* hexagonal Li3P (P63/mmc), under 12 GPa pressure: HSE06@PBE computed minimum direct band gap 2.777 eV